DFT results

Formula, System, Theory, Remark, Result
clean Ru(0001), "reaction Hf(NEtMe)4 → Hf(NEtMe)3* + NEtMe* (Hf(NEtMe)4 = tetrakis(ethylmethylamido)hafnium) at a full inhibitor layer of butanal (bound by butanal → C4H7O* + ½ H2; 3.8 per nm²), less one molecule per cell,, 1.57 nm² periodic slab model", r2SCAN+rVV10, not checked against measurements, "ETS relative to the separated reactants 0.24 eV; activation barrier from the adsorbed state 1.45 eV; ΔETS, inhibited minus uninhibited surface, each at its best site 3.32 eV; adsorbed-product state energy with respect to the isolated reactants -1.28 eV"
a-SiO2 (4.1 OH/nm²), "reaction [C11H19O2]* + HfCp(NMe2)3 → NMe2* + [C11H19O2]Hf(C5H5)(NMe2)2 (HfCp(NMe2)3 = (cyclopentadienyl)tris(dimethylamido)hafnium) at a full inhibitor layer of 2,2,6,6-tetramethyl-3,5-heptanedione (enol) (bound by Hthd + OH* → C11H19O2* + H2O; 1.4 per nm²), 1.45 nm² periodic slab model", optB88-vdW//r2SCAN+rVV10, "not checked against measurements; from a constrained structure, not a true saddle; one patch of a glass that a learned potential made; the reference layer relaxed to a lower form; the slab has a lower form", ETS relative to the separated reactants 3.00 eV; activation barrier from the adsorbed state 4.21 eV